| Compound | Space group | Method | Result |
|---|---|---|---|
| Tl₂BaBe₂F₈ | R-3m | r²SCAN+rVV10 | E_form -3.26 eV/atom |
| LaIr₂GaP | P4/nmm | DFT (r2SCAN) | minimum iridium–phosphorus bond distance d_min 2.30 Å; minimum iridium–gallium bond distance d_min 2.59 Å; minimum lanthanum–iridium bond distance d_min 3.09 Å |
| Sr₆YFe(BO₃)₆ | R-3 | r²SCAN+U | number of 2p electrons per oxygen atom in filled states 5.1; DOS-weighted average of E − E_VBM over occupied O 2p states -2.50 eV |
| Rb₄Hg₃F₁₀ | I4/mmm | DFT (r2SCAN) | average partial charge on rubidium by Bader partitioning 0.91 e; average partial charge on mercury by Bader partitioning 1.30 e; average partial charge on fluorine by Bader partitioning -0.76 e |